an O vacancy near the interface of amorphous Al2O3 on amorphous SiO2, 0.5 Å into the amorphous Al2O3 from interface 2, at a site bonded to 3 Al by DFT (r2SCAN) (remark: one site in one model; includes a wider rearrangement of the stack; not converged with the cell's size; a lower structure may be missing; the same calculation in HSE06 missed its lab check) => (+2/0) charge transition level above the a-Al2O3 VBM 2.62 eV